intermetallic Hf3TaFe4 (P4/mmm, No. 123) by DFT-r2SCAN => unit-cell edge length a 3.108 Å, c 12.48 Å, mass per unit volume 12.95 g/cm3, average nearest-neighbor distance 2.680 Å, minimum interatomic distance 2.643 Å
intermetallic Zr2Co2Au (P4/mbm, No. 127), neutral cobalt-on-zirconium antisite, 30-atom cell by DFT-HSE06 (remark: doubtful: the cells may be in different spin or electronic states, so their differences needn't come from the stated change) => average DOS within approximately ±0.4 eV of the Fermi level 0.408 states/eV per atom, total spin magnetic moment of the cell 13.15 Bohr magnetons
PdNb2S6 (palladium niobium sulfide) (C2/m, No. 12) by r2SCAN+rVV10 => average DOS within approximately ±0.4 eV of the Fermi level 0.132 states/eV per atom
HfMoZr4N6 (hafnium molybdenum zirconium nitride) (Pm, No. 6) by MACE-MPA-0 (machine-learned potential) => Debye temperature from elastic wave velocities 536.0 K
La2GaTe (lanthanum gallium telluride) (R-3m, No. 166) by DFT-r2SCAN => volume per atom 33.0 Å³/atom
Na3LiWO5 (P-1), neutral O vacancy (site 4 of 5), 40-atom cell, from the pure elements by DFT-HSE06 => E_form 5.52 eV
chalcopyrite lithium aluminum ditelluride, cobalt substitutional on aluminum, 1 in 10 by HISS (remark: doubtful) => calculated largest energy gap near the Fermi level 1.508 eV, calculated occupied-unoccupied gap 1.262 eV
RbSmC2O6 (C2/c) by DFT-HSE06 => largest atomic spin magnetic moment 4.907 Bohr magnetons
HfNb2Zr3GeSi2 (Amm2) by DFT-HSE06 => average DOS within approximately ±0.4 eV of the Fermi level 0.295 states/eV per atom
intermetallic Ti5NbRu6 (Immm, No. 71), neutral titanium-on-ruthenium antisite (next to 1 Nb and 7 Ti), 24-atom cell, from the pure elements by PET-MAD-S 1.6 (machine-learned potential) => E_form 1.46 eV
delta-SnAu (P6_3/mmc, No. 194), iridium substitutional on tin, 1 in 16 by v2-sregTM => average DOS within approximately ±0.4 eV of the Fermi level 0.411 states/eV per atom
ZnCd4SeTe4 (R3m, No. 160) by vdW-DF3-opt2 (remark: doubtful: the gap is so narrow that the bands may be inverted) => electron effective mass 0.04 m0
Zr3Sb4 (zirconium antimonide) (I4/mmm, No. 139) by DFT-PBEsol => elastic stiffness constant C33 143.9 GPa, elastic stiffness constant C44 55.43 GPa, ν (Hill average) 0.226
TiWCr2N2 (titanium tungsten chromium nitride) (P4mm, No. 99), (110) face, 8.3 Å film by DFT-PBEsol => surface energy γ 2.10 J m-2
ZrTa2Pt2Se10 (zirconium tantalum platinum selenide) (P-3m1, No. 164), neutral platinum vacancy, 45-atom cell by rVV10 => average DOS within approximately ±0.4 eV of the Fermi level 0.408 states/eV per atom
intermetallic TiPdZnAl (110) (F-43m, No. 216), 6.5 Å film by DFT-PBEsol => surface energy γ 1.58 J m-2
CdClI, fluorine substitutional on chlorine in a sheet, 1 in 12 by DFT-HSE06 => unit-cell edge length a 4.130 Å, cell parameter along the b axis 6.928 Å, distance between the outermost atomic planes 3.704 Å, average distance from the dopant site to its 3 nearest neighbors 2.325 Å, relative variation of the area per atom -0.962 %
ordered PbTe0.25Se0.75 (C2/m, No. 12) by PET-OMAD-S (machine-learned potential) (remark: doubtful: the cell and its end members may not have kept one structure) => mixing energy relative to PbTe and PbSe in the Cmcm structure 11.79 meV atom⁻¹
intermetallic BaMg2Au (11-20) (R3m, No. 160), 9.6 Å film by DFT-r2SCAN => average DOS within approximately ±0.2 eV of the Fermi level 0.762 states/eV per atom
Mg12In3Bi (P4/mmm), Cu substituting for Mg (site 1 of 5), 1 in 24 by DFT-PBEsol (remark: doubtful) => average DOS within approximately ±0.4 eV of the Fermi level 0.380 states/eV per atom
Hf2Se3 (hafnium selenide) (C2/c, No. 15) by DFT-r2SCAN => average DOS within approximately ±0.2 eV of the Fermi level 0.428 states/eV per atom
intermetallic Sr4Ag3AuBi4 (P-43m, No. 215) by DFT-HSE06 => transverse acoustic velocity vT in polycrystalline form 1.559 km/s, Debye temperature from elastic wave velocities 165.9 K
In2Ga3As3Sb2 (I-4m2), neutral Ga vacancy (next to 4 Sb), 30-atom cell, from the pure elements by PET-MAD-S 1.6 (machine-learned potential) => E_form 2.62 eV
NbTaSi2P2 (P4mm, No. 99) by r2SCAN+SOC => average DOS within approximately ±0.4 eV of the Fermi level 0.211 states/eV per atom